First-principles data

formula & symmetry & system & theory & result \\
\hline
Ni4 Pd1 & - & (100)-oriented film, about 7 Å thick ({211} on the underlying cubic axes) & WC & electronic DOS in a window of about ±0.2 eV centered on the Fermi energy 1.708 states/eV per atom; spin polarisation in the vicinity of the Fermi level -79.62 %; maximum local spin moment 0.792 Bohr magnetons \\
MgPd3P & - & (010) film, about 8 Å thick (on the ordered crystal's own axes) & HSE06 & electronic DOS in a window of about ±0.2 eV centered on the Fermi energy 0.382 states/eV per atom \\
Ni5 V1 & C2/m & (110) surface, 12.5 Å film & r2SCAN & electronic DOS in a window of about ±0.2 eV centered on the Fermi energy 1.017 states/eV per atom \\
FeW3 & Fm-3m & - & PBEsol & electronic DOS in a window of about ±0.2 eV centered on the Fermi energy 0.604 states/eV per atom; average Fermi velocity 3.138 10⁵ m/s; spin polarisation in the vicinity of the Fermi level 21.46 %; maximum local spin moment 1.977 Bohr magnetons; isotropic shear modulus μ (Hill approximation) 118.0 GPa; Young's modulus E in the Hill approximation 311.8 GPa \\
Ti1 W1 & Cmme & (110) surface, 5.1 Å film & r2SCAN & electronic DOS in a window of about ±0.2 eV centered on the Fermi energy 1.377 states/eV per atom \\
Cr1 Ir2 & P-62m & - & PBEsol & electronic DOS in a window of about ±0.2 eV centered on the Fermi energy 0.941 states/eV per atom; isotropic shear modulus μ (Hill approximation) 183.4 GPa; Young's modulus E in the Hill approximation 468.9 GPa; single-crystal elastic constant C11 620.8 GPa; single-crystal elastic constant C12 242.7 GPa; single-crystal elastic constant C13 201.5 GPa \\
Sc3Hf2ZrN6 & C2/m & (010) surface, 4.8 Å film & r2SCAN+SOC & electronic DOS in a window of about ±0.2 eV centered on the Fermi energy 0.510 states/eV per atom \\
Hf3 Mg5 & P4/mmm & (110) surface, 8.8 Å film & MS0 & electronic DOS in a window of about ±0.2 eV centered on the Fermi energy 0.802 states/eV per atom \\